First-principles data

an extra Ni atom in amorphous Si3N4, charge +2, Fermi level at mid-gap, mean over cells' lowest sites / r²SCAN (remark: not checked against measurements; a learned potential made the glass; the guest binds to a flaw of the glass in some cells) / solution energy (against bulk Ni) 2.54 eV / solution energy (against a free Ni atom) -2.05 eV
magnesium interstitial in amorphous Si2N2O, net charge +2, Fermi energy at midgap, cell average over ground-state sites / PBEsol on r²SCAN geometries (remark: not checked against measurements; a learned potential made the glass; the guest binds to a flaw of the glass in some cells) / solution energy (against bulk Mg) -0.12 eV / solution energy (against a free Mg atom) -1.83 eV
magnesium interstitial in amorphous Al2SiO5, charge 0 e, most stable site in each amorphous cell, cell-averaged / r²SCAN+rVV10 on r²SCAN geometries (remark: not checked against measurements; a learned potential made the glass) / solution energy (against bulk Mg) -0.35 eV / solution energy (against a free Mg atom) -2.16 eV
Si46N32C26H28 model of a-SiCN:H at 21 at% H, one Ne atom, lowest-energy site in one cell, centered 2.34 Å from the nearest atom of the pristine glass, shortest contact Ne–H 2.35 Å / PBE0-D3(BJ) on r²SCAN+rVV10 geometries (remark: not checked against measurements; the glass is a bond-switching model; bonds of the glass change; counted from a lower form of the glass) / solution energy (from the free gas, negative if bound) -0.09 eV
ruthenium monosilicide in #221, bound H–vacancy pair, with the vacancy on the Ru site,, 1 Ru and 4 Si around the H atom, energy to form the vacancy counted, H2 gas as the H source, removed Ru placed in a pure Ru reservoir / r²SCAN+rVV10 on rescaled r²SCAN geometries (remark: not checked against measurements) / solution energy (without zero-point energy) 2.93 eV / solution energy (with zero-point energy from r2SCAN) 2.99 eV
wolfram in #223, vacancy-trapped oxygen, the lowest of the inequivalent W sites, O next to 4 W, including the vacancy's formation, O taken from H2O with release of H2 / r²SCAN (remark: not checked against measurements) / solution energy (without zero-point energy) 4.17 eV / solution energy (with zero-point energy) 3.94 eV
TiSi2 in Fddd, Zn on Ti's site / r²SCAN (remark: not checked against measurements) / solution energy (against bulk Zn and bulk Ti) 3.73 eV
copper dialuminide in #140, bound He–vacancy pair, with the vacancy on the Al site,, He next to 9 Al and 4 Cu, including the vacancy's formation, He taken from He gas, removed Al referred to the pure element / r²SCAN (remark: not checked against measurements) / solution energy (without zero-point energy) 2.24 eV / solution energy (with zero-point energy) 2.31 eV
molybdenum interstitial in amorphous Zn2SiO4, net charge +4, Fermi energy at midgap, cell average over ground-state sites / r²SCAN (remark: not checked against measurements; a learned potential made the glass) / solution energy (against bulk Mo) 0.64 eV / solution energy (against a free Mo atom) -4.97 eV
amorphous SiBCN (hydrogen content 8 at.%, cell composition Si28B24N54C8H10), one H2 molecule, at the minimum-energy site of one simulation cell, centre 2.31 Å from the closest atom of the guest-free glass, closest contact H···H = 2.31 Å / rev-vdW-DF2 on r²SCAN+rVV10 geometries (remark: not checked against measurements; the glass is a bond-switching model; for the intact gas, which may also react with the glass) / solution energy (from the free gas, negative if bound) -0.17 eV
palladium in #225, vacancy-trapped oxygen, relative to the vacancy-free host, O adjacent to 3 Pd, H2O as O source and H2 as by-product / r²SCAN (remark: not checked against measurements; run without spin, though r2SCAN would give the crystal moments) / solution energy (without zero-point energy) 3.45 eV / solution energy (with zero-point energy) 3.22 eV
one Pb atom dissolved in the fluorosilicate dielectric (SiOF) with 7% F, net charge +2, Fermi energy at midgap, cell average over ground-state sites / PBEsol on r²SCAN geometries (remark: not checked against measurements; the glass is a bond-switching model) / solution energy (against bulk Pb) 2.55 eV / solution energy (against a free Pb atom) -0.80 eV
titanium(IV) carbide in #225, Ru on the Ti site (RuTi) / RPBE on r²SCAN geometries (remark: not checked against measurements) / solution energy (against bulk Ru and bulk Ti) 3.09 eV
hafnium metal in #194, interstitial Co (Co(i)) / optB86b-vdW on r²SCAN geometries (remark: not checked against measurements) / solution energy (against bulk Co) 1.14 eV
bismuth interstitial in amorphous Ta36Si14N50, geometry-optimized from the largest cavities, site average / RPBE on r²SCAN geometries (remark: not checked against measurements; a learned potential made the glass; the glass settled further at some sites) / solution energy (against bulk Bi) 2.46 eV
interstitial In solute atom in hydrogenated amorphous silicon carbonitride SiCN:H (39% H), charge 0 e, most stable site in each amorphous cell, cell-averaged / PBEsol on r²SCAN geometries (remark: not checked against measurements; the glass is a bond-switching model) / solution energy (against bulk In) 1.86 eV / solution energy (against a free In atom) -0.86 eV
tungsten interstitial in amorphous W2N, geometry-optimized from the largest cavities, site average / RPBE on r²SCAN geometries (remark: not checked against measurements; a learned potential made the glass; the glass settled further at some sites) / solution energy (against bulk W) 0.61 eV
AlN with an amorphous structure, one H2O molecule, lowest-energy site in one cell, centered 2.15 Å from the nearest atom of the pristine glass, shortest contact H–N 1.44 Å / PBE0-D3(BJ) on r²SCAN+rVV10 geometries (remark: not checked against measurements; a learned potential made the glass; for the intact gas, which may also react with the glass) / solution energy (from the free gas, negative if bound) 0.24 eV
titanium(III) nitride in #225, Fe on the N site (FeN) / optB86b-vdW on r²SCAN geometries (remark: not checked against measurements) / solution energy (against bulk Fe and N2) 6.50 eV
yttrium interstitial in amorphous TaN, geometry-optimized from the largest cavities, site average / r²SCAN (remark: not checked against measurements; a learned potential made the glass) / solution energy (against bulk Y) -1.05 eV
titanium trialuminide in #139, Au on the Al site (AuAl), most favorable crystallographically distinct site / optB86b-vdW on r²SCAN geometries (remark: not checked against measurements) / solution energy (against bulk Au and bulk Al) 0.10 eV
interstitial Li solute atom in hydrogenated amorphous silicon carbonitride SiCN:H (39% H), net charge +1, Fermi energy at midgap, cell average over ground-state sites / HSE06 on r²SCAN geometries (remark: not checked against measurements; the glass is a bond-switching model; the glass settled further in some cells) / solution energy (against a free Li atom) -2.21 eV
lead interstitial in amorphous Al2O3, net charge +4, Fermi energy at midgap, cell average over ground-state sites / r²SCAN+rVV10 on r²SCAN geometries (remark: not checked against measurements; a learned potential made the glass) / solution energy (against bulk Pb) 6.78 eV / solution energy (against a free Pb atom) 3.69 eV
dimolybdenum nitride in #141, Mn on the Mo site (MnMo), chemical potentials bounded by the elemental phases or spontaneous vacancy formation, competing compounds not considered / r²SCAN (remark: not checked against measurements; the host's order may not be its lowest; the perfect host can distort, which makes this less sure; may not be converged with the cell's size) / solution energy (Mo-rich, Mn from bulk Mn) -0.93 eV / solution energy (N-rich, Mn from bulk Mn) -0.95 eV